Computed values

## Si(111) surface with H termination, reaction Si2H6(g) + H* → SiH3* + SiH4(g) (exchange with a surface group; the molecule's Si atom gives one of its own H atoms to the leaving group, and takes the surface's) at a surface Si atom, 1.15 nm² supercell
r2SCAN+rVV10 results
lower bound on the imaginary mode frequency at the first-order saddle point: 99 1/cm